Q: What does r2SCAN on HSE06 geometries give for nitrogen replacing carbon next to oxygen replacing carbon (N_C–O_C) in 4H-SiC (4H polytype, charge 0, spin 1/2, on the hexagonal site of C and the quasi-cubic site of C, about Cs symmetry, nucleus: Si with 4 C at 1.87 to 1.90 Å, 3.1 Å from the atom with the most spin, mean of 2 alike) (remark: this charge is never the stable one)?
A: The spin-up minus spin-down electron count in the atom's Voronoi cell is 0.010 electrons.

Q: What does DD-PBE0 on HSE06 geometries give for phosphorus replacing gallium (P_Ga) in zinc-blende GaAs (charge +1, spin 1/2, about C3v symmetry, nucleus: P with 4 As at 2.42 to 2.46 Å, part of the defect, 2.46 Å from the atom with the most spin)?
A: The spin-up minus spin-down electron count in the atom's Voronoi cell is 0.099 electrons.